Computed values

At the DFT (r2SCAN) level, Fe on Al's site in zinc-blende AlP (F-43m) (neutral, 5 unpaired electrons) shows a direction-independent on-site spring constant k of iron of 9.7 eV/Å².